Computed values

Within PET-MAD-S 1.6 (machine-learned potential), orthorhombic lanthanum tantalate (-1.2% biaxial strain in the (010) plane) is found to have an E(ε) − E(0) of 4.716 meV/atom and a mean in-plane stress σ$_∥$ (positive = tensile) of -4.703 GPa.

Within DFT (LDA), Pb$_3$MgSe$_2$Te$_2$ in R3m, rhombohedral (+1% biaxial strain in the (10-10) plane) is found to have an E(ε) − E(0) of 1.404 meV/atom and a mean in-plane stress σ$_∥$ (positive = tensile) of 0.812 GPa.